Computed values

Calculations on the (11-20) surface plane of YHfN2 (yttrium hafnium nitride) [R-3m] (d_slab = 4.9 Å) with HSE06 (remark: doubtful: it includes the strain energy of another functional's geometry) yield a surface energy of 2.83 J/m2.

With HSE06, we obtain for the (11-20) surface plane of Y5N (yttrium nitride) [R-3m] (d_slab = 3.5 Å) a work function of 2.83 eV.

With PBEsol, we obtain for the (110) surface plane of CoNi2B (cobalt nickel boride) [Cmcm] (d_slab = 10.3 Å) a work function of 4.88 eV.

Calculations on the (001) surface plane of ZnVO3 (zinc vanadium oxide) [P-1] (d_slab = 19.9 Å) with HSE06 yield a net moment of 0.20 μB/atom.

Calculations on the (100) surface of Hf2AlSi2 [Immm] (7.7 Å film) with r2SCAN+rVV10+SOC yield a work function of 4.41 eV.

Calculations on a Mg_Ag center (site 3 of 3) in intermetallic ZrAg5 [P4/mmm] (1 out of 20) with r2SCAN yield a lattice constant a of 2.980 Å, a lattice constant c of 12.28 Å, a mean distance from the doped site to its 12 nearest neighbours of 2.995 Å and a change in volume per atom of 0.428 %.

Calculations on a V_Na^× center (site 3 of 4) in Na4CoO4 (sodium cobalt oxide) [P-1] (supercell size: 36 atoms, reference: pure elements) with r2SCAN+rVV10 (remark: not the ground state; doubtful: it includes the strain energy of another functional's geometry) yield a defect formation energy of 3.35 eV.

With HSE06, we obtain for Ga13CN [R3m] an energy of formation of 0.10 eV/atom.

Calculations on a neutral Cu-on-Ga antisite in CuHg2GaSe4 [I-42m] (32-atom cell, from the pure elements) with r2SCAN yield a defect formation energy of 1.61 eV.

With PBEsol, we obtain for Ru4FeGa5 [P4/mmm] a transverse speed of sound in a polycrystal of 3.021 km/s and an elastic Debye temperature of 426.4 K.

With PBEsol, we obtain for the (11-20) surface plane of intermetallic CoPt2Ni2 [R3m] (d_slab = 9.2 Å) a surface energy of 2.27 J/m2.

With mBEEF, we obtain for a V_Ti^× center (site 2 of 2) in TiNbC (titanium niobium carbide) [R3m] (24 atoms/cell) a density of states within about 0.4 eV of the Fermi level of 0.600 states/eV per atom.

Calculations on the (010) surface plane of CaLaCuTe3 (calcium lanthanum copper telluride) [P21/m] (d_slab = 8.6 Å) with HSE03 yield an electron affinity of 3.21 eV.

Calculations on the (010) surface of Ni3CuSn3 [Cm] (6.1 Å film) with r2SCAN+rVV10 yield a surface energy of 1.32 J/m2.

Calculations on the (100) surface of Mn2Zr2CGe2 [I4/mmm] (7.6 Å film) with r2SCAN yield a surface energy of 1.80 J/m2.

Calculations on a (110) thin film of intermetallic YPdNiIn (ca. 9 Å thick) with HISS+SOC yield a calculated band gap of 0.00 eV.

Calculations on a P_N center in tetragonal ADA (H6AsNO4) (1 out of 4) with PBEsol (remark: doubtful: it relaxed to a cell whose proportions differ from the given one's by over 8%) yield a substitution energy of 3.32 eV.

With vdW-DF3-opt1, we obtain for Cl substituting for C in YRu2Zn2C [P4/mmm] (1 in 4) a density of states within about 0.4 eV of the Fermi level of 0.451 states/eV per atom.

Calculations on Ba6ZrO8 (barium zirconium oxide) [Fm-3m] with PBEsol (remark: doubtful: two programs disagree under PBEsol) yield an energy of formation of -2.87 eV/atom.

Calculations on a Mo_Se^× center (next to 3 Mo) in WMo3S4Se4 [Pmm2] (supercell size: 24 atoms, reference: pure elements) with rVV10 yield a defect formation energy of 4.62 eV.

With LDA, we obtain for In substituting for Sn in Ag2CuSn [Pmmn] (25% In) a density of states within about 0.4 eV of the Fermi level of 0.285 states/eV per atom.

With HSE06, we obtain for Mg5SSe4 [Immm] a calculated smallest direct gap of 2.697 eV.

Calculations on Pd25Ge9 (palladium germanide) [P-3] with r2SCAN+D3(BJ) yield a density of states within about 0.4 eV of the Fermi level of 0.404 states/eV per atom.

With r2SCAN-L, we obtain for intermetallic Mg4IrCu [P4/mmm] a density of states within about 0.2 eV of the Fermi level of 0.305 states/eV per atom.